Rb₂AgIrCl₆ (I4/m, tetragonal) was studied in PBEsol, where its bulk modulus equals 35 GPa. Within PBEsol, Zr2Co2FeNi (C2/m) is found to have a bulk modulus of 186 GPa. Within PET-OMat-S+D3(BJ) (machine-learned potential), Rh₂Bi₂SeS (P2₁, monoclinic) is found to have a bulk modulus of 118 GPa. BaSrLaRuO₆ (R3, rhombohedral) was studied in MACE-MPA-0 (machine-learned potential) (remark: not the ground state), where its bulk modulus equals 114 GPa. In4NP2As (P3m1) was studied in PET-MAD-S 1.6 (machine-learned potential), where its bulk modulus equals 71 GPa. AlSbO₄ (I4̄, tetragonal) was studied in r²SCAN, where its bulk modulus equals 18 GPa. Within PBEsol, Ta2CrFe (P4/mmm) is found to have a bulk modulus of 244 GPa. Within PBEsol, Hg₃ZnTe₄ (I4̄2m, tetragonal) is found to have a bulk modulus of 44 GPa. Within PBEsol, MgAl₂Se₄ (I4̄, tetragonal) is found to have a bulk modulus of 36 GPa. TiIn (Pmma, orthorhombic) was studied in r²SCAN, where its bulk modulus equals 102 GPa. Within SevenNet-l3i5 (machine-learned potential), HfGeO₄ (I4₁/amd, tetragonal) is found to have a bulk modulus of 203 GPa. When HfGeO4 (I41/a) is measured, the bulk modulus is 242 GPa. NbTi2Mo5 (I4/mmm) was studied in PBEsol, where its bulk modulus equals 223 GPa. Within MACE-MPA-0 (machine-learned potential), K2TaRuO6 (Fm-3m) is found to have a bulk modulus of 166 GPa. Within PBEsol, Li₄OBrI (I4mm, tetragonal) is found to have a bulk modulus of 29 GPa. CsRbAs2F8 (C2) was studied in PBEsol, where its bulk modulus equals 15 GPa. Within rVV10, Zr3Se4Te2 (P-3m1) is found to have a bulk modulus of 32 GPa. CdZn₂S₂Te (Imm2, orthorhombic) was studied in PBEsol, where its bulk modulus equals 62 GPa. Within LDA, Cs₂AgAuTe₂ (P6̄m2, hexagonal) is found to have a bulk modulus of 34 GPa. Within PET-MAD-S 1.6+D3(BJ) (machine-learned potential), NaLi2AlF6 (R-3) is found to have a bulk modulus of 69 GPa. Within PBEsol, TaIrCo₄ (F4̄3m, cubic) is found to have a bulk modulus of 254 GPa. Within rVV10, SiSeSF₅ (Cm, monoclinic) is found to have a bulk modulus of 36 GPa. W2Co6AlCu3 (I4mm) was studied in PET-OMat-S (machine-learned potential), where its bulk modulus equals 183 GPa. Within PBEsol, NiSbO₂ (C222₁, orthorhombic) is found to have a bulk modulus of 85 GPa. Within GFN1-xTB (tight binding), Al₃InP₃Sb (Pmm2, orthorhombic) is found to have a bulk modulus of 71 GPa.